First-principles data

InSb3Te6 (space group R3m), As substituting for Te (site 2 of 6), 1 in 24; PET-OMAD-S (machine-learned potential) (remark: doubtful: it includes the strain energy of another functional's geometry); substitution energy: 0.52 eV
rhombohedral lanthanum aluminum oxide, Hf_La defect, 1 in 8; PET-OMAD-S (machine-learned potential); substitution energy: 0.03 eV
Hf4C3N (space group R-3m), O substituting for C (site 2 of 2), 1 in 12; MACE-MPA-0 (machine-learned potential); substitution energy: -3.74 eV
indium gallium aluminum oxide (InGa2AlO6) (space group R3, No. 146), Zn_Al defect, 1 in 4; GGA-PBE; substitution energy: 5.63 eV
tungsten titanium telluride (WTiTe4) (space group P-6m2, No. 187), As_Te defect (next to 3 W), 1 in 16; rev-vdW-DF2; substitution energy: 0.70 eV
Mg3NH3 (space group Pm-3m), Li substituting for Mg, 1 in 12; GGA-PBEsol; substitution energy: 1.98 eV
HfSeTe, P substituting for Se in a sheet, 1 in 12; GGA-PBEsol; substitution energy: 1.26 eV
MoSiC2 (space group P3m1), N substituting for C (site 4 of 6), 1 in 24; r2SCAN meta-GGA (remark: doubtful: it includes the strain energy of another functional's geometry); substitution energy: -1.51 eV
indium(III) fluoride (InF3) (space group R-3c, No. 167), Ga_In defect, 1 in 8; MACE-MPA-0 (machine-learned potential); substitution energy: -0.25 eV
Be-Re-Ga compound Be4ReGa (space group F-43m, No. 216), Cd_Ga defect, 1 in 4; PET-MAD-S 1.6 (machine-learned potential); substitution energy: 1.76 eV
zinc-blende indium(III) nitride, O_N defect, 1 in 16; SevenNet-l3i5 (machine-learned potential); substitution energy: -2.74 eV
As3Ga5InP3 (space group Pm, No. 6), S_P defect (next to 3 Ga and 1 In), 1 in 6; DFT-LDA (remark: doubtful: it includes the strain energy of another functional's geometry); substitution energy: -0.07 eV
nevskite (bismuth monoselenide), Cl_Se defect (site 1 of 3), 1 in 18; PBE+D3(BJ); substitution energy: -0.10 eV
copper titanium sulfide (CuTi2S4) (space group I41/amd, No. 141), Pt_Ti defect, 1 in 8; GGA-PBEsol; substitution energy: 3.22 eV
tantalum niobium nitride (Ta5NbN6) (space group Pmm2, No. 25), C_N defect (site 3 of 4), 1 in 12; GGA-PBEsol; substitution energy: 1.91 eV
C15 Laves phase BaPd2, Ag_Pd defect, 1 in 16; r2SCAN meta-GGA; substitution energy: 0.82 eV
MgCu2-type Al2Sc, Ti_Sc defect, 1 in 8; r2SCAN meta-GGA; substitution energy: 0.58 eV
aluminum gallium phosphide (AlGa3P4) (space group P-43m, No. 215), Fe_Al defect, 1 in 4; WC (remark: doubtful: it includes the strain energy of another functional's geometry); substitution energy: 2.27 eV
1T-titanium ditelluride, I_Te defect, 1 in 18; TPSS (remark: doubtful: it includes the strain energy of another functional's geometry); substitution energy: -0.04 eV
6H-silicon carbide (space group P63mc, No. 186), In_Si defect (site 1 of 3), 1 in 24; GGA-PBEsol (remark: doubtful); substitution energy: 4.39 eV
tantalum hafnium selenide (TaHfSe4) (space group P-6m2, No. 187), I_Se defect (next to 3 Hf), 1 in 16; PET-MAD-S 1.6 (machine-learned potential) (remark: doubtful: it includes the strain energy of another functional's geometry); substitution energy: 0.18 eV
GeO8Sn3 (space group C2/m, No. 12), vanadium on the Sn site (site 1 of 2), 1 in 12; r2SCAN meta-GGA; substitution energy: -2.13 eV
titanium iridium oxide (TiIrO4) (space group Cmmm, No. 65), Al_Ir defect, 1 in 4; r2SCAN meta-GGA; substitution energy: -5.99 eV
tantalum(IV) sulfide (TaS2), I_S defect in a sheet, 1 in 24; PET-OMat-S (machine-learned potential); substitution energy: 0.47 eV